Computed values

[r²SCAN+rVV10] Os(0001) coating on rhombohedral trifluoride-type AlF3(10−10) (remark: this method failed a lab check: a work of adhesion's change between two substrates): work of separation = 0.25 J/m², work of adhesion (at most twice the metal's surface energy) = 0.25 J/m², contact angle = 159 degrees
[a dielectric-dependent hybrid with spin–orbit coupling] KTaO3/BaTiO3 grown on BaTiO3(001) (remark: this method failed a lab check: barrier for electrons): electron barrier from the first layer into the second = -0.168 eV
[r²SCAN+rVV10] orthorhombic Tl2BeF4(100) with a cubic PtAl(111) overlayer: shortest distance across = 1.76 Å, interface dipole = 0.85 eV
[r²SCAN+rVV10] monolayer h-BN on Mo(100): unrelaxed work of separation = 1.462 J/m², spacing = 2.30 Å, work function of the contact = 3.919 eV, change of vacuum level on adding the sheet = -0.602 eV
[r²SCAN with HSE06 band edges] ZrSi/SiGe(110) metal-semiconductor junction: electron barrier = 0.53 eV, hole barrier = 0.50 eV
[r²SCAN+rVV10] HfO2(010) (Pbca) with a fcc Cu(100) overlayer (remark: this method failed a lab check: work of separation): work of separation = 1.52 J/m²
[a dielectric-dependent hybrid with spin–orbit coupling] BaTiO3/LaSc0.25In0.75O3 on BaTiO3(001): hole barrier from the first layer into the second = -0.017 eV, calculated first layer's gap = 3.187 eV, calculated second layer's gap = 5.525 eV
[r²SCAN with HSE06 band edges] Mg5Ga2/Si(001) metal-semiconductor junction (remark: this method failed its lab check): electron barrier = 0.30 eV, hole barrier = 0.82 eV
[DFT-HSE06] Zn_(Ga,In) at the TiN(001)/In0.5Ga0.5As(001) interface, impurity sheet density 1.44×10¹⁴ cm⁻² (remark: the Fermi level reaches a band edge; an idealized interface; the same calculation in r2SCAN failed its lab check on Si and Ge): electron barrier = 0.71 eV, hole barrier = -0.08 eV
[DFT-r2SCAN] Dy/β-Ga2O3(-201) metal-semiconductor junction: interface energy = -7.17 J/m²
[DFT-r2SCAN] WIr3/6H-SiC(000-1) metal-semiconductor junction: interface energy = 1.26 J/m²
[r²SCAN+rVV10] Sb(0001) coating on Ti-ended 211 MAX-type Ti2AlC(0001): spacing = 2.24 Å
[r²SCAN+rVV10] I-4 Ni3P(110) on Fm-3m GeTe(100): shortest distance across = 2.36 Å, interface dipole = 0.56 eV
[r²SCAN+rVV10] monoclinic ScAl3N4(010) [wurtzite (11-20)] with a tetragonal BaO2(110) overlayer: work of separation = 1.10 J/m², shortest distance across = 1.84 Å, interface dipole = -2.20 eV
[r²SCAN+rVV10] In(101) coating on lithium niobate-type LiNbO3(11−20): spacing = 2.37 Å
[r²SCAN with HSE06 band edges] Nb3Cr on amorphous SiO2 (remark: a learned potential made the glass; doubtful): hole barrier = 5.29 eV